DFT results

OH adsorbed on Si-terminated CoSi2(111) precovered with 16.1 Si per nm² (1.12 nm² cell) was studied in r2SCAN+rVV10//rev-vdW-DF2 (remark: the same calculation in rev-vdW-DF2 missed its lab check on clean surfaces), where its ΔEf [H2O(g)/H2(g) reference] equals -1.22 eV and its weakening of adsorption relative to the clean surface (positive if weaker) equals -0.39 eV. the fcc Cu(111) / fcc Ir(111) interface (lowest in energy among 3 small supercells, in bottom-up order, commensurate at 13:12 surface cells, at most 1.7% strain, 16° relative rotation of close-packed rows, roughly 25% of atoms randomly interchanged between the two interfacial monolayers) was studied in LAK + Landauer transport (remark: the same calculation in r2SCAN missed its lab check on sharp joins of pure metals; the mixing is imposed, and needn't be stable), where its AR equals 0.703 fΩ m², its electron reflection coefficient R (mean), bottom Cu side incidence equals 36.3 %, its ⟨R⟩ for electrons impinging from the top Ir lead equals 63.2 % and its Landauer conductance per unit area equals 0.7078 ×10¹⁵ S/m². Within r2SCAN, fluorine incorporated in place of oxygen in an amorphous In-Zn-O network (In-to-Zn ratio of 2 to 1) (O site, originally CN = 3 with r(O–In) = 2.05, 2.11, 2.13 Å) (remark: a learned potential made the glass; not checked against measurements; one site in one model; in a larger cell the conduction band may take its electrons) is found to have a transition level ε(-/+) measured down from the CBM of -0.71 eV. Within binary-encounter-Bethe (BEB) theory on Hartree-Fock orbitals with an ωB97M-V threshold, gaseous Hf(OMe)2 (name: dimethoxohafnium) (remark: not checked against measurements; Hartree-Fock's electronic state may differ from DFT's) is found to have a total EI cross section (8 eV) of 0.629 Å², a total EI cross section (10 eV) of 1.60 Å², a total EI cross section (12 eV) of 2.37 Å², a total EI cross section (15 eV) of 3.86 Å², a total EI cross section (20 eV) of 6.38 Å² and a total EI cross section (30 eV) of 10.1 Å². Within ωB97M-V//ωB97X-D3(BJ), the gas-phase dissociation [(MgF2)2]⁻ (rearranged) → MgF2⁻ + MgF2 (remark: not checked against measurements) is found to have a dissociation energy D_0 of 3.16 eV. Within r2SCAN, polar orthorhombic (Pca21) ZrO2 with Nb on 12.5% of the cation sites and compensating vacancies on 3.12% of the cation sites (stress-free, one quasi-random Zr27Nb4O64 cell, uniform polarization reversal through the tetragonal structure) (remark: not checked against measurements; the tetragonal structure is distorted) is found to have a polarisation switching barrier of 37.3 meV per formula unit, an energy offset of the reversed-polarization state from the starting state, without dopant migration of 5.0 meV per formula unit and a spontaneous polarization Ps (half the switched charge along c) of 51.4 μC cm⁻². A Pt-for-Ni substitution (Pt_Ni) in NiAl in Pm-3m was studied in RPBE + defect scattering theory (remark: not checked against measurements; spin-orbit coupling would change it), where its specific residual resistivity (dilute limit) equals 0.826 μΩ cm per at.%. Within HSE06 (relaxed in HSE06), one extra H2O molecule (intact or dissociated into two OH groups) in amorphous In-Ga-Zn-O (In:Ga:Zn = 1:3:6) (mean of void-adjacent sites) (remark: a learned potential made the glass; not checked against measurements, and a related check on crystals missed) is found to have a relative energy of the two-OH form (intact molecule taken as zero) of -0.45 eV.